Calculated properties

dmitryivanovite (monocalcium aluminate), conduction electrons / r2SCAN + spin-orbit coupling / absolute Seebeck coefficient S(T = 600 K) at doping level N = 1e+18 cm⁻³: -476 μV/K / absolute Seebeck coefficient S(T = 600 K) at doping level N = 1e+19 cm⁻³: -281 μV/K / absolute Seebeck coefficient S(T = 600 K) at doping level N = 1e+20 cm⁻³: -112 μV/K
tetragonal CsAuCl3 perovskite (space group I4/mmm) / r2SCAN+rVV10 / single-axis rms displacement u_rms (Cs, 298 K): 0.177 Å / single-axis rms displacement u_rms (Au, 298 K): 0.126 Å / single-axis rms displacement u_rms (Cl, 298 K): 0.166 Å
AgCrO2F2 (space group #11), at 300 K / r2SCAN+U / intragrain lattice thermal conductivity along a for a grain size of 100 nm: 1.4 W/mK / grain-interior phonon thermal conductivity parallel to b at 100 nm grain size: 2.7 W/mK / κL ∥ c (within one 100 nm grain): 1.8 W/mK
PdGeSe3 (space group #12) / r2SCAN+rVV10 and r2SCAN / Froehlich coupling parameter of the electron polaron: 0.140 / polaron binding energy E_pol (electron): 4.0 meV / electron polaron effective mass: 0.36 m_0 / αh: 0.246 / E_bind of the hole polaron: 7.2 meV / polaron mass for holes: 1.1 m_0